PBEsol on rescaled r2SCAN geometries predicts that N_i in cubic TiC (Fm-3m, No. 225) (alternative low-energy site, N kicks out a host C atom and occupies its site, coordinated by 6 Ti and 1 C, 0.17 Å from the nearest ideal C position, with host C displaced off-lattice) (remark: not checked against measurements; the lowest interstitial has a host atom off its site, which may take a high barrier to reach) has a site energy relative to the r2SCAN minimum, N surrounded by 6 Ti with displaced host C, ZPE-uncorrected of 0.23 eV.
DFT (r2SCAN) predicts that O_i in hexagonal Ti3SiC2 (P63/mmc, No. 194) (additional low-energy O_i geometry, neighbours Si ×3 and Ti ×2, nearest pristine-lattice Si site at 1.77 Å) (remark: not checked against measurements; the lowest interstitial has a host atom off its site, which may take a high barrier to reach) has a site energy relative to the r2SCAN minimum, O surrounded by 6 Ti with displaced host C, ZPE-uncorrected of 0.05 eV.
DFT (r2SCAN) gives interstitial Cl in Ta2C (P-3m1) (another low site, Cl takes a site of C and pushes that atom out, Cl next to 6 Ta and 1 C, host C displaced off the lattice sites, 0.22 Å from the nearest ideal C site) (remark: not checked against measurements; the lowest interstitial has a host atom off its site, which may take a high barrier to reach) a site energy relative to the r2SCAN minimum, Cl surrounded by 6 Ta with displaced host C, ZPE-uncorrected of 0.14 eV.
DFT (r2SCAN) predicts that I_i in tetragonal TiAlN2 (I41/amd, No. 141) (another low-energy site, I kicks out an N and takes its site, I next to 3 Al, 3 Ti and 11 N, host N displaced off lattice sites, 0.10 Å from the nearest ideal N site) (remark: not checked against measurements; the small cell strains the interstitial, raising its energy) has a site energy relative to the r2SCAN ground-state site (I with 3 Al, 3 Ti, 11 N neighbours, host N off lattice sites), no zero-point correction of 0.17 eV.
r2SCAN+rVV10 on rescaled r2SCAN geometries predicts that P_i in orthorhombic MoN (Pnma, No. 62) (alternative low-energy site, P kicks out a host N atom and occupies its site, coordinated by 6 Mo and 7 N, 0.07 Å from the nearest ideal N position, with host N displaced off-lattice) (remark: not checked against measurements; the small cell strains the interstitial, raising its energy) has a ZPE-uncorrected site energy measured from the r2SCAN-preferred phosphorus site (coordination of 6 Mo and 7 N, host nitrogen displaced off the lattice sites) of 0.06 eV.
r2SCAN+rVV10 on rescaled r2SCAN geometries gives P_i in orthorhombic TiSi2 (Fddd, No. 70) (alternative low-energy site, P kicks out a host Si atom and occupies its site, coordinated by 5 Ti and 8 Si, 0.04 Å from the nearest ideal Si position, with host Si displaced off-lattice) (remark: not checked against measurements; the lowest interstitial has a host atom off its site, which may take a high barrier to reach) a ZPE-uncorrected site energy measured from the r2SCAN-preferred phosphorus site (coordination of 5 Ti and 9 Si, host silicon displaced off the lattice sites) of 0.01 eV.